First-principles data

compound & space group & system & functional & result \\
\hline
INi₂Y₂ & P6̄m2 & - & r2SCAN+rVV10 & average surface energy γ_avg of the Wulff particle 0.90 J m⁻²; area fraction of the dominant facet family in the Wulff shape 44 %; flatness of the equilibrium crystal habit 2.17; elongation ratio of the Wulff shape 1; particle sphericity from the Wulff construction 0.85 \\
SrCdOS & P63mc & - & r2SCAN & average surface energy γ_avg of the Wulff particle 0.71 J m⁻²; area fraction of the dominant facet family in the Wulff shape 61 %; flatness of the equilibrium crystal habit 1; elongation ratio of the Wulff shape 2.21; particle sphericity from the Wulff construction 0.87; energy of formation of a 5 nm nanocrystal -1.778 eV atom⁻¹ \\
PaSeSi & I4/mmm & - & r2SCAN & average surface energy γ_avg of the Wulff particle 0.72 J m⁻²; area fraction of the dominant facet family in the Wulff shape 57 %; flatness of the equilibrium crystal habit 2.78; elongation ratio of the Wulff shape 1; particle sphericity from the Wulff construction 0.77; energy of formation of a 5 nm nanocrystal -0.958 eV atom⁻¹ \\
Mg3Rh8Tl4Sn3 & P4/mmm & - & r2SCAN & average surface energy γ_avg of the Wulff particle 0.73 J m⁻²; area fraction of the dominant facet family in the Wulff shape 57 %; flatness of the equilibrium crystal habit 2.79; elongation ratio of the Wulff shape 1; particle sphericity from the Wulff construction 0.76; energy of formation of a 5 nm nanocrystal -0.298 eV atom⁻¹ \\
CaF₂La₂S₃ & P4/nmm & - & r2SCAN & average surface energy γ_avg of the Wulff particle 0.60 J m⁻²; area fraction of the dominant facet family in the Wulff shape 56 %; flatness of the equilibrium crystal habit 1.47; elongation ratio of the Wulff shape 1; particle sphericity from the Wulff construction 0.86; energy of formation of a 5 nm nanocrystal -3.078 eV atom⁻¹ \\
Rb2ZrO3 & P63/mcm & - & r2SCAN & average surface energy γ_avg of the Wulff particle 0.41 J m⁻²; flatness of the equilibrium crystal habit 1; elongation ratio of the Wulff shape 1.15; particle sphericity from the Wulff construction 0.93; energy of formation of a 5 nm nanocrystal -2.526 eV atom⁻¹ \\
Na₂O₆TeTi & P3̄1c & - & r2SCAN & average surface energy γ_avg of the Wulff particle 0.54 J m⁻²; area fraction of the dominant facet family in the Wulff shape 51 %; flatness of the equilibrium crystal habit 2.93; elongation ratio of the Wulff shape 1; particle sphericity from the Wulff construction 0.78; energy of formation of a 5 nm nanocrystal -2.047 eV atom⁻¹ \\
STeTh & Pnma & - & r2SCAN+rVV10 & average surface energy γ_avg of the Wulff particle 0.84 J m⁻²; area fraction of the dominant facet family in the Wulff shape 31 %; flatness of the equilibrium crystal habit 1; elongation ratio of the Wulff shape 1.13; energy of formation of a 5 nm nanocrystal -1.800 eV atom⁻¹ \\
CaNa₂O₁₂Sb₄ & R3̄ & - & r2SCAN & average surface energy γ_avg of the Wulff particle 0.65 J m⁻²; area fraction of the dominant facet family in the Wulff shape 53 %; flatness of the equilibrium crystal habit 3.54; elongation ratio of the Wulff shape 1; particle sphericity from the Wulff construction 0.73; energy of formation of a 5 nm nanocrystal -1.832 eV atom⁻¹ \\
thulium vanadate & I4₁/amd & - & r2SCAN & average surface energy γ_avg of the Wulff particle 0.83 J m⁻²; area fraction of the dominant facet family in the Wulff shape 62 %; flatness of the equilibrium crystal habit 1; elongation ratio of the Wulff shape 1.65; particle sphericity from the Wulff construction 0.85; energy of formation of a 5 nm nanocrystal -3.235 eV atom⁻¹ \\
B₄CCsN₃ & Cmcm & - & r2SCAN & average surface energy γ_avg of the Wulff particle 0.69 J m⁻²; area fraction of the dominant facet family in the Wulff shape 73 %; flatness of the equilibrium crystal habit 5.19; elongation ratio of the Wulff shape 1; particle sphericity from the Wulff construction 0.60; energy of formation of a 5 nm nanocrystal -0.893 eV atom⁻¹ \\
β-YF3-type samarium fluoride & - & - & r2SCAN & average surface energy γ_avg of the Wulff particle 0.75 J m⁻²; area fraction of the dominant facet family in the Wulff shape 39 %; flatness of the equilibrium crystal habit 1.05; elongation ratio of the Wulff shape 1.04; particle sphericity from the Wulff construction 0.90; energy of formation of a 5 nm nanocrystal -4.411 eV atom⁻¹ \\
BaGaO(BO3) & C2/c & - & r2SCAN & average surface energy γ_avg of the Wulff particle 0.49 J m⁻²; area fraction of the dominant facet family in the Wulff shape 45 %; flatness of the equilibrium crystal habit 1.58; elongation ratio of the Wulff shape 2.6; particle sphericity from the Wulff construction 0.75; energy of formation of a 5 nm nanocrystal -2.599 eV atom⁻¹ \\
CCl₂LiSc₂ & P3̄m1 & face: (0 0 1) & r2SCAN & average surface energy γ_avg of the Wulff particle 0.70 J m⁻²; area fraction of the dominant facet family in the Wulff shape 61 %; flatness of the equilibrium crystal habit 1.77; elongation ratio of the Wulff shape 1; particle sphericity from the Wulff construction 0.82; energy of formation of a 5 nm nanocrystal -1.504 eV atom⁻¹ \\
LiS₂Tm & P4/mmm & - & r2SCAN & average surface energy γ_avg of the Wulff particle 0.55 J m⁻²; area fraction of the dominant facet family in the Wulff shape 60 %; flatness of the equilibrium crystal habit 1; elongation ratio of the Wulff shape 2.07; particle sphericity from the Wulff construction 0.84; energy of formation of a 5 nm nanocrystal -1.960 eV atom⁻¹ \\
rutile iron(II) fluoride & P4₂/mnm & - & r2SCAN & average surface energy γ_avg of the Wulff particle 0.64 J m⁻²; area fraction of the dominant facet family in the Wulff shape 52 %; flatness of the equilibrium crystal habit 1.32; elongation ratio of the Wulff shape 1; particle sphericity from the Wulff construction 0.94; energy of formation of a 5 nm nanocrystal -2.308 eV atom⁻¹ \\
sodium lanthanum titanate & Cmcm & - & r2SCAN & average surface energy γ_avg of the Wulff particle 0.72 J m⁻²; area fraction of the dominant facet family in the Wulff shape 46 %; flatness of the equilibrium crystal habit 1.92; elongation ratio of the Wulff shape 1.13; energy of formation of a 5 nm nanocrystal -3.201 eV atom⁻¹ \\
TlThN & P4/nmm & - & r2SCAN & average surface energy γ_avg of the Wulff particle 0.82 J m⁻²; area fraction of the dominant facet family in the Wulff shape 44 %; flatness of the equilibrium crystal habit 1.16; elongation ratio of the Wulff shape 1; energy of formation of a 5 nm nanocrystal -1.103 eV atom⁻¹ \\
LaS₂U & R3̄m & - & r2SCAN & average surface energy γ_avg of the Wulff particle 0.72 J m⁻²; area fraction of the dominant facet family in the Wulff shape 99 %; flatness of the equilibrium crystal habit 1; elongation ratio of the Wulff shape 1.02; particle sphericity from the Wulff construction 0.81; energy of formation of a 5 nm nanocrystal -1.913 eV atom⁻¹ \\
SbScSr & I4/mmm & - & r2SCAN+rVV10 & average surface energy γ_avg of the Wulff particle 0.69 J m⁻²; area fraction of the dominant facet family in the Wulff shape 45 %; flatness of the equilibrium crystal habit 1.65; elongation ratio of the Wulff shape 1; energy of formation of a 5 nm nanocrystal -0.815 eV atom⁻¹ \\
potassium cyanamide & C2/m & face: (0 0 1) & r2SCAN & average surface energy γ_avg of the Wulff particle 0.28 J m⁻²; area fraction of the dominant facet family in the Wulff shape 34 %; flatness of the equilibrium crystal habit 1; elongation ratio of the Wulff shape 1.23; particle sphericity from the Wulff construction 0.82; energy of formation of a 5 nm nanocrystal -0.553 eV atom⁻¹ \\
Cd₂NTi₂ & P3̄m1 & - & r2SCAN & average surface energy γ_avg of the Wulff particle 1.21 J m⁻²; area fraction of the dominant facet family in the Wulff shape 39 %; flatness of the equilibrium crystal habit 1.46; elongation ratio of the Wulff shape 1; energy of formation of a 5 nm nanocrystal -0.747 eV atom⁻¹ \\
Mo₆Se₈Sn & R3̄ & - & r2SCAN & average surface energy γ_avg of the Wulff particle 0.35 J m⁻²; area fraction of the dominant facet family in the Wulff shape 67 %; flatness of the equilibrium crystal habit 1; elongation ratio of the Wulff shape 1; particle sphericity from the Wulff construction 0.89; energy of formation of a 5 nm nanocrystal -0.509 eV atom⁻¹ \\
BiCo₂KO₆ & P312 & - & r2SCAN & average surface energy γ_avg of the Wulff particle 0.66 J m⁻²; area fraction of the dominant facet family in the Wulff shape 43 %; elongation ratio of the Wulff shape 1 \\
eta-Hf₃N₂ & - & - & r2SCAN & average surface energy γ_avg of the Wulff particle 1.86 J m⁻²; area fraction of the dominant facet family in the Wulff shape 92 %; flatness of the equilibrium crystal habit 1; elongation ratio of the Wulff shape 1.12; particle sphericity from the Wulff construction 0.83; energy of formation of a 5 nm nanocrystal -1.376 eV atom⁻¹ \\
CeN₂Sr & R3̄m & - & r2SCAN & average surface energy γ_avg of the Wulff particle 0.69 J m⁻²; area fraction of the dominant facet family in the Wulff shape 100 %; flatness of the equilibrium crystal habit 1; elongation ratio of the Wulff shape 1.01; particle sphericity from the Wulff construction 0.81; energy of formation of a 5 nm nanocrystal -1.289 eV atom⁻¹ \\
HgN₂PbTh₂ & P4mm & - & r2SCAN & average surface energy γ_avg of the Wulff particle 0.82 J m⁻²; flatness of the equilibrium crystal habit 1.13; elongation ratio of the Wulff shape 1; energy of formation of a 5 nm nanocrystal -1.169 eV atom⁻¹ \\
CuF₆Nb & P312 & - & r2SCAN & average surface energy γ_avg of the Wulff particle 0.20 J m⁻²; area fraction of the dominant facet family in the Wulff shape 34 %; flatness of the equilibrium crystal habit 1; elongation ratio of the Wulff shape 1.09; particle sphericity from the Wulff construction 0.95; energy of formation of a 5 nm nanocrystal -2.796 eV atom⁻¹ \\
As₂N₆Th₅Zn₂ & P3̄m1 & - & r2SCAN & average surface energy γ_avg of the Wulff particle 0.74 J m⁻²; flatness of the equilibrium crystal habit 1.62; elongation ratio of the Wulff shape 1; particle sphericity from the Wulff construction 0.83; energy of formation of a 5 nm nanocrystal -1.421 eV atom⁻¹ \\
Hf5Sn3H8 & P4/mmm & - & r2SCAN & average surface energy γ_avg of the Wulff particle 0.67 J m⁻²; area fraction of the dominant facet family in the Wulff shape 58 %; flatness of the equilibrium crystal habit 3.44; elongation ratio of the Wulff shape 1; particle sphericity from the Wulff construction 0.72; energy of formation of a 5 nm nanocrystal -0.324 eV atom⁻¹ \\
plutonium monosulfide & R3̄m & - & r2SCAN & average surface energy γ_avg of the Wulff particle 0.81 J m⁻²; area fraction of the dominant facet family in the Wulff shape 100 %; flatness of the equilibrium crystal habit 1; elongation ratio of the Wulff shape 1.07; energy of formation of a 5 nm nanocrystal -2.016 eV atom⁻¹ \\
AlCaHSi & P3m1 & face: (0 0 1) & r2SCAN & average surface energy γ_avg of the Wulff particle 0.94 J m⁻²; flatness of the equilibrium crystal habit 1.19; elongation ratio of the Wulff shape 1; energy of formation of a 5 nm nanocrystal -0.338 eV atom⁻¹; contribution of {0001} to the surface area of the equilibrium crystal shape (ECS) 20 % \\